PBE predicts that SnZnS2 (space group I4/mcm) (on the lattice of SnZnSe2) has a mean distance to the closest neighbouring atom of 2.747 angstrom and an average of the 14 shortest interatomic distances from the S site of 3.394 angstrom.
r2SCAN predicts that Ga2MgN2F2 (space group F-43m) (lattice parameters set to MgAl2N2F2 values) has a mean distance to the closest neighbouring atom of 1.946 angstrom and an average of the 3 shortest interatomic distances from the Ga site of 1.926 angstrom.
PBEsol predicts that TiO2-II (space group Pbcn) (+2.4% biaxial strain in the (010) plane, other dimensions held) has a mean distance to the closest neighbouring atom of 1.896 angstrom, a shortest Ti–neighbor distance in the first coordination shell of 1.896 angstrom and a maximum distance from Ti to its first-shell neighbors of 2.113 angstrom.
PBEsol gives CuCo3 (space group I4/mmm) (ε_biax = +1.6% in the (110) plane, all other strains zero) a mean distance to the closest neighbouring atom of 2.478 angstrom, a shortest Co–neighbor distance in the first coordination shell of 2.478 angstrom and a maximum distance from Co to its first-shell neighbors of 2.518 angstrom.
PBEsol gives MgCd2HgTe4 (space group Pm) (-2.25% uniaxial strain along [010], other dimensions held) a mean distance to the closest neighbouring atom of 2.778 angstrom, a shortest Hg–neighbor distance in the first coordination shell of 2.798 angstrom and a maximum distance from Hg to its first-shell neighbors of 2.809 angstrom.
PBEsol predicts that a sheet of Ga2SeS has a mean distance to the closest neighbouring atom of 2.408 angstrom, a geometric thickness (center to center of the outermost atoms) of 4.728 angstrom, a cell parameter a of 3.671 angstrom and an average of the 4 shortest interatomic distances from the Ga site of 2.417 angstrom.
r²SCAN+D3(BJ) gives Ge2O3H2 (space group R-3) ([11-20]–[1-100] shear strain: +1.5%) a mean distance to the closest neighbouring atom of 1.611 angstrom, a shortest Ge–neighbor distance in the first coordination shell of 1.492 angstrom and a maximum distance from Ge to its first-shell neighbors of 1.509 angstrom.
PBE gives VH2 (space group Fm-3m) (on the lattice of TiH2) a mean distance to the closest neighbouring atom of 1.915 angstrom and an average of the 8 shortest interatomic distances from the V site of 1.915 angstrom.
PBE+D3(BJ) gives WMo3S8 (space group Imm2) (-1.5% biaxial strain in the (010) plane, other dimensions held) a mean distance to the closest neighbouring atom of 2.391 angstrom, a shortest Mo–neighbor distance in the first coordination shell of 2.389 angstrom and a maximum distance from Mo to its first-shell neighbors of 2.395 angstrom.
PBEsol gives Mo2HfN3 (space group P-3m1) (lattice parameters set to HfRu2N3 values) a mean distance to the closest neighbouring atom of 2.153 angstrom and an average of the 6 shortest interatomic distances from the Mo site of 2.148 angstrom.
PBEsol gives ZnFe3 (space group Pm-3m) (lattice parameters set to Fe3Ag values) a mean distance to the closest neighbouring atom of 2.612 angstrom and an average of the 12 shortest interatomic distances from the Zn site of 2.612 angstrom.
PBEsol predicts that Hf3Sn3N8 (space group R-3m) (+2% biaxial strain in the (11-20) plane, other dimensions held) has a mean distance to the closest neighbouring atom of 2.146 angstrom, a shortest Hf–neighbor distance in the first coordination shell of 2.193 angstrom and a maximum distance from Hf to its first-shell neighbors of 2.206 angstrom.
PBE predicts that Sn2S3Se (space group Ima2) (ε_biax = +1% in the (001) plane, all other strains zero) has a mean distance to the closest neighbouring atom of 2.628 angstrom, a shortest Sn–neighbor distance in the first coordination shell of 2.601 angstrom and a maximum distance from Sn to its first-shell neighbors of 2.733 angstrom.
PBE gives a free-standing 2D crystal of MoWS4 a mean distance to the closest neighbouring atom of 2.414 angstrom, a geometric thickness (center to center of the outermost atoms) of 3.135 angstrom, a cell parameter a of 3.185 angstrom, a unit-cell parameter b of 5.518 angstrom and an average of the 3 shortest interatomic distances from the S site of 2.417 angstrom.
r2SCAN gives VMnLiF6 (space group P42nm) (ε_biax = -2.25% in the (110) plane, all other strains zero) a mean distance to the closest neighbouring atom of 1.948 angstrom, a shortest Li–neighbor distance in the first coordination shell of 1.932 angstrom and a maximum distance from Li to its first-shell neighbors of 2.041 angstrom.
PBEsol gives Bi2Ag3Ni3 (space group Pm) (lattice parameters set to Ni3Ag3Sn2 values) a mean distance to the closest neighbouring atom of 2.592 angstrom and an average of the 11 shortest interatomic distances from the Bi site of 2.794 angstrom.
PBE gives Ru6MoSi6 (space group P6/mmm) (on the lattice of Co6MoSi6) a mean distance to the closest neighbouring atom of 2.345 angstrom and an average of the 10 shortest interatomic distances from the Ru site of 2.403 angstrom.
PBEsol predicts that VTiSi2 (space group R-3m) (lattice parameters set to TiTaSi2 values) has a mean distance to the closest neighbouring atom of 2.512 angstrom and an average of the 6 shortest interatomic distances from the V site of 2.489 angstrom.
PBE gives Mg2C2O3Se3 (space group C2) (lattice parameters set to Mg2C2O3S3 values) a mean distance to the closest neighbouring atom of 1.599 angstrom and an average first-shell bond length around the Se site of 1.928 angstrom.
PBE gives HfBa2S4 (space group I4/mmm) (ε_biax = +1.5% in the (100) plane, all other strains zero) a mean distance to the closest neighbouring atom of 2.708 angstrom and a maximum distance from Ba to its first-shell neighbors of 3.550 angstrom.
PBEsol gives K4PbP2 (space group R-3m) (on the lattice of K4HgP2) a mean distance to the closest neighbouring atom of 2.962 angstrom and an average of the 2 shortest interatomic distances from the Pb site of 2.582 angstrom.
PBEsol predicts that Ni3PtGeSi3 (space group Pm) (uniaxial [100] strain of +3%, laterally clamped) has a mean distance to the closest neighbouring atom of 2.339 angstrom, a shortest Ni–neighbor distance in the first coordination shell of 2.258 angstrom and a maximum distance from Ni to its first-shell neighbors of 2.851 angstrom.
PBEsol predicts that Ga2ZnS4 (space group C2) (remark: doubtful) has a mean distance to the closest neighbouring atom of 2.307 angstrom.
r2SCAN gives CoGeO3 (space group C2/c) (no spin) (remark: doubtful: two programs disagree under PBEsol) a mean distance to the closest neighbouring atom of 1.822 angstrom.
PBEsol gives a free-standing 2D crystal of MnI2 (ε = +2% along the shortest lattice translation, zero transverse strain) a mean distance to the closest neighbouring atom of 2.860 angstrom, a geometric thickness (center to center of the outermost atoms) of 3.229 angstrom, a shortest I–neighbor distance in the first coordination shell of 2.860 angstrom and a maximum distance from I to its first-shell neighbors of 2.864 angstrom.
PBE gives NbRuSr2O6 (space group I4/m) (ε_biax = -1.5% in the (001) plane, all other strains zero) a mean distance to the closest neighbouring atom of 2.109 angstrom, a shortest Ru–neighbor distance in the first coordination shell of 2.001 angstrom and a maximum distance from Ru to its first-shell neighbors of 2.027 angstrom.
PBE predicts that SnSi2C3 (space group P3m1) (-3% biaxial strain in the (0001) plane, other dimensions held) has a mean distance to the closest neighbouring atom of 1.813 angstrom, a shortest Si–neighbor distance in the first coordination shell of 1.822 angstrom and a maximum distance from Si to its first-shell neighbors of 1.940 angstrom.
PBE gives Bi2EuO4Br (space group P4/mmm) (ε_biax = +2.4% in the (001) plane, all other strains zero) a mean distance to the closest neighbouring atom of 2.476 angstrom, a shortest Bi–neighbor distance in the first coordination shell of 2.287 angstrom and a maximum distance from Bi to its first-shell neighbors of 2.287 angstrom.
PBE predicts that GaScN2 (space group R-3m) (lattice parameters set to ScInN2 values) has a mean distance to the closest neighbouring atom of 2.297 angstrom and an average of the 6 shortest interatomic distances from the Ga site of 2.289 angstrom.
PBEsol predicts that ScAlN2 (space group P-3m1) (+5.4% shear strain between [1-100] and [0001]) has a mean distance to the closest neighbouring atom of 2.097 angstrom, a shortest Sc–neighbor distance in the first coordination shell of 2.158 angstrom and a maximum distance from Sc to its first-shell neighbors of 2.240 angstrom.
PBEsol gives PbZr (space group Pm-3m) (lattice parameters set to LiPb values) a mean distance to the closest neighbouring atom of 3.040 angstrom and an average of the 8 shortest interatomic distances from the Zr site of 3.040 angstrom.
PBE predicts that a free-standing 2D crystal of Al2NCl (+0.75% equibiaxial in-plane strain) has a mean distance to the closest neighbouring atom of 1.957 angstrom, a geometric thickness (center to center of the outermost atoms) of 5.702 angstrom, a shortest N–neighbor distance in the first coordination shell of 1.829 angstrom and a maximum distance from N to its first-shell neighbors of 1.843 angstrom.